[r2SCAN+rVV10] Au_6 on O-terminated TiN(111), O filling every site of the next N layer, most favorable lying-down configuration (remark: an idealized termination): smallest Au-Au separation within the cluster = 2.60 Å, shortest distance to a surface O atom = 3.06 Å, net Bader charge of the cluster = 0.16 e, net spin magnetization of the cluster by Hirshfeld partitioning = 0.0 μB, binding energy of the cluster to the surface, relative to the free cluster in the same frozen geometry (positive if bound) = 1.33 eV